{"formula": "reaction Mo((CH3)3CN)2Cl2* → Mo((CH3)3CN)2Cl* + Cl* on Mo(110) precovered with 3.4 C2H5 per nm²", "case": "cell cross-section 1.75 nm^2", "xc": "optB88-vdW//rev-vdW-DF2", "remark": "the same calculation in rev-vdW-DF2 missed its lab check on clean surfaces' barriers; the saddle has no imaginary mode on a rigid slab", "transition-state energy referenced to the vapor-phase reactant [eV]": -4.18}